crystal	system	functional	remark	frequency below which phonons contribute 50% of κL [THz]	phonon mean free path at 50% cumulative thermal conductivity [nm]
β-carborundum	silicon-site magnesium (Mg_Si), charge -2, no free-carrier scattering, 1e20 defects/cm³, 300 K, relaxation-time approximation	PBEsol (partly with r²SCAN force constants) + T-matrix and Boltzmann transport	the same calculation in r2SCAN missed its lab check on dopants that give free carriers; the defect's scattering is probably a little low; may not be converged in the phonon mesh	4.0	860